First-principles data

| formula | space group | case | method | remark | result |
|---|---|---|---|---|---|
| Sn<sub>2</sub>IrLa | Cmcm | - | r2SCAN | - | mean atomic volume 25.1 Å^3/atom |
| HfZrSnTe6 | P3m1 | +0.8% biaxial strain in the (11-20) plane | rev-vdW-DF2 | - | DOS near E<sub>F</sub> (about ±0.2 eV) 0.344 states/eV per atom; E<sub>strained</sub> − E<sub>unstrained</sub> 0.624 meV per atom; avg. in-plane stress (+ = tension) 0.414 GPa |
| Al<sub>8</sub>C<sub>2</sub>S<sub>7</sub>O | Cm | (010) in-plane biaxial strain of -1.5% | MS-PBEl | - | mean atomic volume 18.6 Å^3/atom |
| Ni<sub>2</sub>HfSi<sub>2</sub> | I4/mmm | -1% strain applied along the [110] axis | HSE06 | - | DOS near E<sub>F</sub> (about ±0.2 eV) 0.324 states/eV per atom |
| Mn2Ge | P63/mmc | -2% uniaxial strain along [0001] | r2SCAN | - | DOS near E<sub>F</sub> (about ±0.2 eV) 0.633 states/eV per atom; spin polarization ratio near the Fermi energy -17.38 %; highest spin magnetic moment among all atomic sites 2.875 Bohr magnetons |
| Fe6GaGe | P-6m2 | - | PET-OMat-S (machine-learned potential) | - | formation energy -0.11 eV per atom |
| Co<sub>4</sub>Ir<sub>2</sub>MoTi | Amm2 | - | PBEsol | - | DOS near E<sub>F</sub> (about ±0.2 eV) 0.793 states/eV per atom; G<sub>VRH</sub> 153.2 GPa; isotropic Young's modulus in the Voigt–Reuss–Hill (VRH) scheme 390.9 GPa; ν<sub>VRH</sub> 0.276; v<sub>L</sub> (polycrystal) 6.179 km/s; transverse elastic wave velocity in the polycrystal 3.437 km/s |
| Pd12In2AlGa | I4/mmm | - | r2SCAN | doubtful: it includes the strain energy of another functional's geometry | formation energy -0.49 eV per atom |
| TiSn<sub>2</sub>S<sub>4</sub>Se<sub>2</sub> | P3m1 | - | rev-vdW-DF2 | - | formation energy -0.72 eV per atom |
| Ga<sub>4</sub>CdP<sub>4</sub>Se | R3m | - | PET-OMAD-S (machine-learned potential) | - | mean atomic volume 21.4 Å^3/atom |
| NiK<sub>2</sub>H<sub>4</sub> | I4/mmm | - | PET-OMat-S (machine-learned potential) | - | formation energy -0.19 eV per atom |
| TiIn2AlO6 | R3 | - | r2SCAN+SOC | - | net spin moment 0.09 μB per atom |
| ordered W<sub>0.75</sub>Mo<sub>0.25</sub>O<sub>3</sub> | I4mm | +1.2% strain applied along the [100] axis | GW (G₀W₀@r2SCAN) | - | calculated VBM–CBM gap 1.04 eV |
| Mo2SSe3 | P1 | - | rev-vdW-DF2 | - | calculated VBM–CBM gap 0.00 eV |
| CdPbHg4Se2Te4 | C2 | - | r2SCAN+rVV10 | - | calculated E<sub>g</sub>^dir 1.278 eV |
| TiAg<sub>2</sub>Te<sub>3</sub> | Cmc2<sub>1</sub> | - | HSE06 | - | calculated VBM–CBM gap 0.73 eV |